According to DFT-HSE06, an interstitial Fe atom (Fe_i) in Ge-I (at the measured lattice, charge +1, spin 3/2, about C3v symmetry, nucleus: Ge with 4 Ge at 2.43 to 2.49 Å and 1 Fe at 2.57 Å, 2.57 Å from the atom with the most spin) (remark: the isotropic part lacks core polarization) has a smallest-magnitude principal value of the ⁷³Ge hyperfine tensor of 0.54 MHz, a ⁷³Ge principal hyperfine coupling constant of intermediate magnitude of 0.54 MHz and a largest-magnitude principal value of the ⁷³Ge hyperfine tensor of 1.82 MHz.